Computed values

Ga2O3 in the amorphous state, Ga atom (neighbours O at 1.81, 1.84, 1.85 and 1.87 Å; nearest metal Ga at 2.76 Å; 4.87 Å from the defect) at an O vacancy (charge +1; the missing O was bonded to 2 Ga; nearest metals Ga at 1.9 Å, Ga at 2.9 Å, Ga at 3.1 Å, Ga at 3.4 Å and Ga at 3.5 Å) | HSE06 on r2SCAN geometries (remark: not checked against measurements; a learned potential made the glass; this method's Ga and In couplings were 30 to 70% too small in two measured radicals; the isotropic part lacks core polarization; this form is never the stable one in HSE06) | isotropic ⁶⁹Ga hyperfine coupling 21.3 MHz | principal ⁶⁹Ga hyperfine value (smallest in size) 19.8 MHz | principal ⁶⁹Ga hyperfine value (middle in size) 20.5 MHz | principal ⁶⁹Ga hyperfine value (largest in size) 23.6 MHz
amorphous In-Ga-Zn oxide (In:Ga:Zn = 1:2:1), Ga atom (neighbours O at 1.83, 1.83, 1.88 and 1.89 Å; nearest metal In at 2.99 Å; 4.7 Å from the defect) at an O vacancy (charge +1; the missing O was bonded to 1 In and 2 Ga; nearest metals Ga at 1.7 Å, In at 2.7 Å, Ga at 2.9 Å, Ga at 3.0 Å and Zn at 3.1 Å) | HSE06 on r2SCAN geometries (remark: not checked against measurements; a learned potential made the glass; this method's Ga and In couplings were 30 to 70% too small in two measured radicals; the isotropic part lacks core polarization; this form is never the stable one in HSE06) | isotropic ⁶⁹Ga hyperfine coupling 53.0 MHz | principal ⁶⁹Ga hyperfine value (smallest in size) 50.6 MHz | principal ⁶⁹Ga hyperfine value (middle in size) 50.8 MHz | principal ⁶⁹Ga hyperfine value (largest in size) 57.6 MHz